Simulation summary

A two-dimensional (2D) nanosheet of WSSe in R3m, rhombohedral (3-layer slab) was studied in HSE06@PBE (remark: doubtful), where its VBM depth below vacuum equals 5.79 eV.
Within rSCAN, a neutral gallium monovacancy (site 1 of 2) in Ga$_2$AlSb$_3$ in P3m1, trigonal (24-atom cell, μ$_i$ = μ$_i$(pure element)) (remark: doubtful: it includes the strain energy of another functional's geometry) is found to have an energy of formation of 2.56 eV.
Within PET-OMAD-S (machine-learned potential), Ta$_4$AsP$_3$ in C2, monoclinic is found to have a bulk modulus B of 197 GPa.
Within DFT (LDA), the (100) surface of Ni2GeSi in P21 (13.6 Å film) is found to have an electron work function of 4.82 eV.
Within PBE+D3(BJ), a bromine-on-tellurium substitution in W$_2$S$_3$Te in Pmn2$_1$, orthorhombic (1/4 substitution) is found to have a substitutional energy of 0.54 eV.
Within DFT-r2SCAN, GeSi$_3$C$_3$Sn in Pm, monoclinic is found to have a calculated energy band gap of 0.00 eV.
ScSbSe$_2$Te in R3m, rhombohedral was studied in DFT-HSE06, where its calculated energy band gap equals 0.75 eV.
Within DFT-r2SCAN, a silicon-on-arsenic substitution in proustite (silver thioarsenite) (Si doping level: 25%) is found to have a total spin magnetic moment of the cell of 0.999 μB and a maximum spin magnetic moment on a single atom of 0.239 μB.
The (11-20) surface of GaAlP2 in P3m1 (9.7 Å film) was studied in DFT-PBEsol (remark: doubtful: it includes the strain energy of another functional's geometry), where its γ$_{surf}$ equals 0.87 J/m2.
The (100) face of TiMo in Cmmm, orthorhombic (d$_{slab}$ = 6.3 Å) was studied in DFT-PBE, where its nearest-neighbor distance averaged over all atoms equals 2.583 Å, its film thickness (nucleus to nucleus) equals 4.659 Å and its shortest interatomic distance d$_{min}$ equals 2.581 Å.
A neutral carbon monovacancy (site 5 of 6) in PbSi$_5$C$_6$ in P3m1, trigonal (36 atoms per supercell) was studied in PBE+D3, where its calculated energy gap between occupied and unoccupied states equals 0.000 eV.
Within DFT-PBEsol, the (100) face of NbNO in I4$_1$md, tetragonal (d$_{slab}$ = 5.9 Å) is found to have an electron affinity of 5.05 eV.
In$_3$Ga$_2$P$_3$As$_2$ in Cm, monoclinic was studied in PET-MAD-S 1.6 (machine-learned potential), where its bulk modulus B equals 64 GPa.
An aluminum-on-cadmium substitution in CaCdGeP$_2$ in P6$_3$mc, hexagonal (1/6 substitution) was studied in DFT-r2SCAN (remark: doubtful: it includes the strain energy of another functional's geometry), where its substitutional energy equals -1.09 eV.
Within DFT (LDA), the (010) face of CoWP in Pnma, orthorhombic (d$_{slab}$ = 5.6 Å) is found to have a near-Fermi-level density of states (DOS, window half-width ≈ 0.2 eV) of 0.961 states/eV per atom.
The (100) surface of Ga2NP in Pmn21 (5.2 Å film) was studied in DFT-PBE, where its electron affinity equals 3.88 eV.